DFT results

Formula  Case  Method  Remark  C_Q(¹⁷O) [MHz]  η (EFG)
amorphous InGaZnO4  O atom (bonded to 1 In and 3 Zn; 3.12 Å from the defect) at an O vacancy (charge +2; the missing O was bonded to 1 Ga and 3 Zn; nearest metals Zn at 2.1 Å, Zn at 2.6 Å, Zn at 2.7 Å, Ga at 2.9 Å and In at 3.5 Å)  r2SCAN  such values missed their lab check; a learned potential made the glass  -1.76  0.85